Calculated properties

ordered CdS0.4Te0.6 (I-4m2) / PET-OMAD-S (machine-learned potential) (remark: without LO-TO splitting) / highest phonon wavenumber at q = 0 (without LO–TO splitting): 257 cm-1
YScCu4 (C2/m) / PET-OMat-S (machine-learned potential) (remark: without LO-TO splitting) / highest phonon wavenumber at q = 0 (without LO–TO splitting): 250 cm-1